Simulation summary

DD-r2SCAN gives Hf-site Tc in m-HfO2 (in its lowest form at each charge) (remark: the supercell may bias an open shell's anisotropy; not checked against measurements) a dΔE_f/dε for (001) in-plane biaxial strain (positive in tension), q = +1, ε_F = 0 at the VBM of 114 meV/% and a slope of defect formation energy vs. tensile strain, uniaxial stress along [100], charge +1, Fermi level at the valence band edge of 66 meV/%.